- Fe5Pt3 in I4/mmm, no. 139: MACE-MPA-0 (machine-learned potential) (remark: without LO-TO splitting) top zone-centre optical mode 225 cm-1